Crystal  Functional  Remark  Cahill-Pohl minimum thermal conductivity at 300 K [W/(m K)]  Cahill-Pohl minimum thermal conductivity at high temperature [W/(m K)]  Longitudinal speed of sound [km/s]  Transverse speed of sound [km/s]
Al28.9Ca8.5Si7.1O34.4N21.1 glass  r2SCAN+rVV10  a learned potential made the glass  1.4  1.8  7.92  4.42
amorphous Hf92Ge8 oxide  r2SCAN+rVV10  a learned potential made the glass  0.91  1.0  4.73  2.45
amorphous Zn56Ge30Sn14 oxide  r2SCAN+rVV10  a learned potential made the glass  0.94  1.1  5.03  2.55
La-Ti-O glass (cation ratio La:Ti = 63:37)  r2SCAN+rVV10  a learned potential made the glass  0.81  0.89  4.76  2.44
silicon-arsenic-tellurium glass (10 at.% Si, 15 at.% As and 75 at.% Te)  r2SCAN+rVV10  a learned potential made the glass; its conductivities tend to be high  0.23  0.23  2.16  1.16
Al-Zr-Si-Li-O glass (cation ratio Al:Zr:Si:Li = 73:10:9:8)  r2SCAN+rVV10  a learned potential made the glass  1.3  1.7  7.40  4.06
germanium-selenium glass (15 at.% Ge and 85 at.% Se)  r2SCAN+rVV10  a learned potential made the glass; its conductivities tend to be high  0.24  0.25  2.06  1.13
Si0.056C0.944:H glass (11 at.% H, density 2.723 g/cm³)  r2SCAN+rVV10  a learned potential made the glass  1.9  4.3  13.2  7.80
amorphous La57Zr43 oxide  r2SCAN+rVV10  a learned potential made the glass  0.83  0.91  5.01  2.53
Hf22.7Sc10.3Al8.3O29.3N29.3 glass  r2SCAN+rVV10  a learned potential made the glass  0.98  1.1  5.36  2.78
P2O5 glass  r2SCAN+rVV10  a learned potential made the glass  0.83  0.90  4.22  2.50
Hf-Al-Ta-O glass (cation ratio Hf:Al:Ta = 46:29:25)  r2SCAN+rVV10  a learned potential made the glass  0.96  1.1  4.89  2.64